Simulation summary

Compound	Functional	Remark	log10 k$_{HPL}$ at 100 °C (k in cm³/molecule/s)	log10 k$_{HPL}$ at 200 °C (k in cm³/molecule/s)	log10 k$_{HPL}$ at 300 °C (k in cm³/molecule/s)	log10 k$_{HPL}$ at 400 °C (k in cm³/molecule/s)
MoO$_2$F$_2$ + CH$_3$OH → MoO$_2$(CH$_3$O)F + HF (gas-phase protonolysis)	transition-state theory with Eckart tunneling on r2SCAN-D4//ωB97X-D3(BJ)	the same calculation in ωB97M-V missed its lab check on rates	-14.5	-14.5	-14.4	-14.4